{"compound": "Ga_Pd in Pd(100) (site depth 1.9 Å)", "method": "BEEF-vdW on rescaled rev-vdW-DF2 geometries", "remark": "the same calculation in rev-vdW-DF2 missed its lab check on pure metals", "substitutional impurity formation energy (μ_Ga set by gaseous GaH₃ minus 3/2 H₂, μ_Pd by bulk solid Pd) [eV]": -3.48, "seg. energy (ref. like site at depth 3.9 Å, negative favors this site) [eV]": -0.05}
{"compound": "reaction SiH₂FBr(g) → SiH₂Br(g) + F(g)", "method": "PBE0-D3(BJ)//ωB97X-D3(BJ)", "remark": "not checked against measurements", "bond dissociation energy at 0 K [eV]": 6.25}
{"compound": "wurtzite AlN alloyed with Zn and V at 8.33% and 4.17% of the cation sites, respectively", "system": "stress-free, one quasi-random Al42Zn4V2N48 cell, uniform polarization reversal through the layered hexagonal structure", "method": "r²SCAN", "remark": "the same calculation in r2SCAN+rVV10 missed its lab check; real films switch at far lower fields", "intrinsic E_c from the steepest slope of the path (forward) [MV/cm]": 29.8, "theoretical intrinsic coercivity from the steepest slope of the polarization-reversal path, backward [MV/cm]": 29.9}
{"compound": "monoclinic HfO2", "space_group": "P21/c", "system": "C on O's site next to C on O's site, charge +1, spin 1/2, on the O site with 3 Hf at a mean 2.08 Å and the O site with 3 Hf at a mean 2.08 Å, about C1 symmetry, nucleus: Hf with 5 O at 2.08 to 2.18 Å and 2 C at 2.22 to 2.29 Å, 2.29 Å from the atom with the most spin", "method": "DD-PBE0 on HSE06 geometries", "remark": "hardly checked against measurements for such a metal; the orbital term is left out, and may be large; the isotropic part lacks core polarization", "¹⁷⁷Hf isotropic hyperfine parameter a_iso [MHz]": -24.1, "axial hyperfine constant b of hafnium-177 with A∥ = a + 2b [MHz]": 15.9}
{"compound": "Nb", "space_group": "Im-3m", "system": "Ru on Nb's site", "method": "RPBE on r²SCAN geometries", "remark": "not checked against measurements", "impurity formation energy of Ru with μ_Ru = E_bulk(Ru) [eV]": -0.97}
{"compound": "SiH₂I₂* dissociation to SiH₂I* + I* over the hexagonal MoSi₂(10-11) surface with Si termination", "method": "rev-vdW-DF2", "remark": "the surface itself rearranges", "d_TS(I-Si), breaking bond [Å]": 2.70, "magnitude of the TS imaginary frequency with the slab atoms held fixed [cm⁻¹]": 84, "net Bader charge of the adsorbate at the transition state [e]": -0.13, "ZPVE correction to the forward barrier height [eV]": -0.03}
{"compound": "low-density amorphous structure of InGaZnO₄ at 4.75 grams per cubic centimetre", "system": "O atom (bonded to 2 In and 2 Zn at 1.90 to 2.25 Å), defect-free, quenched sample 8", "method": "HSE06 on r²SCAN geometries", "remark": "such values missed their lab check; a learned potential made the glass", "nuclear quadrupole coupling constant C_Q of ¹⁷O [MHz]": -1.90}
{"compound": "amorphous Si3N4 with 4.3 NH2 and 4.3 NH per nm²", "system": "Cl atom (bonded to Si; Cl-Si 2.20 Å; one of 2 alike) of intact adsorbed Si2Cl6, coverage 0.86 per nm²", "method": "PBEsol ΔSCF on r²SCAN+rVV10 geometries", "remark": "not checked against measurements; one small patch, and a learned potential made the glass; the surface is metastable, as it has a lower form", "Cl 2p3/2 BE shift (reference: Cl attached to Si in Si₂Cl₆ vapor) [eV]": -3.81}
{"compound": "theta-CuAl₂", "space_group": "I4/mcm, #140", "system": "In at the Al position", "method": "GGA-PBEsol", "remark": "not checked against measurements", "formation energy change ΔE_form for a -1.5% hydrostatic change in cell volume [meV]": 76, "formation energy change ΔE_form for a +1.5% hydrostatic change in cell volume [meV]": -73, "change in defect formation energy at -2% biaxial strain in the (001) plane [meV]": 144, "change in defect formation energy at +2% biaxial strain in the (001) plane [meV]": -128, "formation energy change ΔE_form (uniaxial stress ∥ [100], -1% strain) [meV]": 23, "formation energy change ΔE_form (uniaxial stress ∥ [100], +1% strain) [meV]": -22}
{"compound": "vacancy-compensated Zn-doped ZrO₂ in the antipolar Pbca structure, 6.25% Zn on cation sites, 3.12% V_O on O sites", "system": "stress-free, one quasi-random Zr30Zn2O62 cell", "method": "r²SCAN+rVV10", "Q_Bader(Zn), mean [e]": 1.38, "Q_Bader(Zr), mean [e]": 2.68, "Q_Bader(O), mean [e]": -1.34}
{"compound": "5-layer stack of BN in Ab Bc Ab Ca Ab stacking", "system": "sites lettered from the bottom, anions in capitals", "method": "LDA", "remark": "not checked against measurements", "VBM relative to the vacuum level above [eV]": -6.033, "CB edge position vs. top vacuum level [eV]": -1.970}
{"compound": "reaction [Sn(H₂O)₅]²⁺ + H₃SiO₄⁻ ⇌ [Sn(H₃SiO₄)(H₂O)₄]⁺ + H₂O in aqueous solution", "system": "ligand, in any protonation state: silicate", "method": "ωB97M-V/SMD//B3LYP-D4 with no outer waters", "remark": "this method missed its lab check; the method's mean absolute error on like measurements is 8.1 log units", "lg K for complex formation at 25 °C": 15.6, "Δ_rG⦵(25 °C) [kJ/mol]": -88.9}
{"compound": "Re at the Mo(110)/TaN(0001) coincidence interface with Ta-terminated WC-type TaN", "system": "most stable site, one solute atom per 1.05 nm², matched at 15:14 surface cells, rotated by 0.4°, TaN strained by 1.4% and -0.7%", "method": "r²SCAN", "remark": "an idealized interface, with no sites tried inside the TaN", "solute-to-nearest-Mo distance for the Re solute [Å]": 2.65, "solute-to-nearest-Ta distance for the Re solute [Å]": 2.79, "net atomic charge of the Re solute (Bader) [e]": -0.97, "Voronoi cell volume of the Re solute [Å^3]": 16.0}
{"compound": "CNH(ads) on NbSi₂(10-12) with Si termination", "method": "optB88-vdW//rev-vdW-DF2", "remark": "the same calculation in rev-vdW-DF2 missed its lab check", "E_form (ref. CH₄(g), NH₃(g), H₂(g)) [eV]": 1.14}
{"compound": "silicon-doped HfO₂ in the polar Pca2_1 phase, Si on 9.38% of cation sites", "system": "stress-free, one quasi-random Hf29Si3O64 cell, single domain, axis 1 the long one and 3 along the polarization as counted from fluorite", "method": "LDA", "remark": "not checked against measurements", "stiffness matrix element C11 [GPa]": 322, "stiffness matrix element C22 [GPa]": 397, "stiffness matrix element C33 [GPa]": 388, "stiffness matrix element C23 [GPa]": 145, "stiffness matrix element C13 [GPa]": 104, "stiffness matrix element C12 [GPa]": 138}
{"compound": "Si", "space_group": "Fd-3m", "system": "interstitial Ar at the coherent twin boundary on (111), charge 0", "method": "r²SCAN (VASP)", "Q_Bader(Ar), lowest-energy fault site [e]": -0.2, "minimum Ar–Si separation for the most stable site within the fault [Å]": 2.663, "Bader charge of Ar far from the fault [e]": -0.2, "distance from Ar to its nearest Si neighbor in the bulk-like region far from the fault [Å]": 2.544, "V_rel (far from the fault) [Å^3]": 25.0}
{"compound": "SrAg", "space_group": "Pnma", "system": "r2SCAN structure, axes b < c < a", "method": "GGA-PBEsol", "specific Sharvin conductance, (001) plane [×10¹⁵ S/m²]": 0.278, "specific Sharvin conductance, (100) plane [×10¹⁵ S/m²]": 0.334, "specific Sharvin conductance, (010) plane [×10¹⁵ S/m²]": 0.366, "specific Sharvin conductance, (110) plane [×10¹⁵ S/m²]": 0.387, "specific Sharvin conductance, (101) plane [×10¹⁵ S/m²]": 0.286, "specific Sharvin conductance, (011) plane [×10¹⁵ S/m²]": 0.346}
{"compound": "a-SiO₂ with a surface OH coverage of 4.1 per nm²", "system": "reaction [C3H8Si]H* + RuO4 → [C3H8Si]ORuO2(OH)* at a full inhibitor layer of (dimethylamino)trimethylsilane (bound by SiMe3(NMe2) + H* → SiC3H9* + C2H7N; 2.8 per nm²), less one molecule per cell,, 1.45 nm² cell", "method": "HSE06-D3(BJ)//r²SCAN+rVV10", "remark": "not checked against measurements; one patch of a glass that a learned potential made; the slab has a lower form", "E_TS relative to the separated reactants [eV]": 0.83, "activation energy E_a referenced to the adsorbed state [eV]": 1.35, "reaction energy from the separated reactants to the adsorbed products [eV]": -1.46}
{"compound": "TaSi2", "space_group": "P6222", "system": "randomly placed Si atoms on Ta sites, 12.2 per 100 lattice sites, or 37% of the Ta sites", "method": "GGA-PBEsol", "remark": "the lattice partly rebuilt itself on relaxing", "minimum Ta–Ta nearest-neighbor distance [Å]": 3.07, "shortest Ta–Si distance [Å]": 2.50, "minimum Si–Si nearest-neighbor distance [Å]": 2.27}
{"compound": "ZnS", "space_group": "F-43m", "system": "coherent twin boundary on (111), a rotation twin, under 2% compressive biaxial strain in the plane", "method": "PBEsol on r²SCAN geometries", "remark": "not checked against measurements", "fault energy per unit area [mJ/m²]": 2.7}
{"compound": "Cl substituting for Ni at the Σ5 (210)[001] symmetric tilt grain boundary in fluorite NiSi₂", "system": "one solute atom per 1.30 nm²", "method": "GGA-PBEsol", "remark": "not checked against measurements; a lower, rearranged form isn't counted; the cut leaves faces that lie above the crystal's plain ones", "Rice-Wang ΔW_sep per solute, no solute migration to a better surface site after cleavage (< 0 embrittling) [eV]": -2.50}
{"compound": "CpTiCl3* + AlCl₂* → CpTiCl2* + AlCl₃* on the Al-terminated Al₃Ti(110) surface", "method": "harmonic transition-state theory on optB88-vdW//rev-vdW-DF2", "remark": "the same calculation in rev-vdW-DF2 missed its lab check on barriers; the path may rise further; only an estimate, as no saddle converged", "log10(k_f/s⁻¹) at 200 °C, per site at unit coverages": 11.0, "log10(k_f/s⁻¹) at 300 °C, per site at unit coverages": 11.2, "log10(k_f/s⁻¹) at 400 °C, per site at unit coverages": 11.4, "300 °C reverse rate constant per site at unit coverages, log10(k/s⁻¹)": 4.1}
{"compound": "reaction 1/2 [RuF5]2(g) + 5 Al(CH3)3(g) → Ru(s) + 5 Al(CH3)2F(g) + 5 CH3(g)", "method": "rev-vdW-DF2", "remark": "this method missed its lab check, putting depositions too far uphill", "ΔE_rxn (electronic) [eV]": -1.70, "Gibbs free energy change at 200 °C for gaseous reactants and products each at 1 bar [eV]": -5.33, "Gibbs free energy change at 300 °C for gaseous reactants and products each at 1 bar [eV]": -5.99, "Gibbs free energy change at 400 °C for gaseous reactants and products each at 1 bar [eV]": -6.65}
{"compound": "the aqueous cleavage of the Hf-O bond of Hf(OH)3-OHf(OH)3 (a cluster model of HfO2) by H2PO4⁻", "system": "3 further explicit waters, etchant at 1 mol/L, a path on which the metal first binds the new group", "method": "B3LYP-D4/C-PCM", "remark": "this method missed its lab check; the metal has fewer neighbors than in many solids, so may react far more easily than its film; the metal may hold too few waters; ωB97M-V's barriers on metals are below measured ones; forms with a further bridge, which can be much lower, were left out", "free energy difference at 25 °C between the two points that fix the ωB97M-V barrier (upper minus lower) [kJ/mol]": 58.8}